Simulation summary

| Compound | Space group | System | Theory | Remark | Result |
|---|---|---|---|---|---|
| MgPb3S3Se | R3m | - | revPBE0 | - | onset of strong absorption (10 per μm) 2.991 eV; reflectance at 589 nm 31.74 %; refractive index at 589 nm 3.580; extinction coefficient at 589 nm 0.061; refractive index at 193 nm 1.214; extinction coefficient at 193 nm 2.039 |
| HfTi3O8 | P422 | using the HfZr3O8 cell parameters | HSE06+BSE | - | binding energy of the lowest direct exciton 0.415 eV; energy of the lowest bright exciton 2.896 eV; reflectance at 589 nm 20.73 %; refractive index at 589 nm 2.672 |
| Ba3HfZr2As6 | C2/m | using the Ba3HfZr2P6 cell parameters | PBEsol | - | density of states within about 0.4 eV of the Fermi level 0.231 states/eV per atom; shear modulus (Hill average) 43.99 GPa; Young's modulus (Hill average) 114.3 GPa; Poisson's ratio (Hill average) 0.299; longitudinal speed of sound in a polycrystal 4.644 km/s; transverse speed of sound in a polycrystal 2.485 km/s |
| CuAlSnSe4 | Imma | - | PET-OMat-S (machine-learned potential) | without LO-TO splitting | highest zone-center phonon 308 cm⁻¹ |
| HfTi2Se6 | C2/m | - | HSE06 | - | calculated smallest direct gap 0.755 eV |
| Np3Se4 | I-43d | - | LDA | - | magnetic moment 1.85 μB per atom |
| Fe2Ni9Si | P4/mmm | - | rVV10 | - | density of states within about 0.4 eV of the Fermi level 0.878 states/eV per atom; spin polarisation near the Fermi level -43.83 %; largest spin moment on one atom 2.924 μB; magnetocrystalline anisotropy (positive for an easy axis) 0.016 meV/atom; magnetocrystalline anisotropy per volume (positive for an easy axis) 0.229 MJ/m³; orbital moment of the most magnetic element 0.066 μB |
| antiperovskite Ba3SnO | - | uniaxially strained by +3% along [001] | r2SCAN | - | lowest optical phonon at the zone centre (negative if imaginary) 39.88 cm⁻¹ |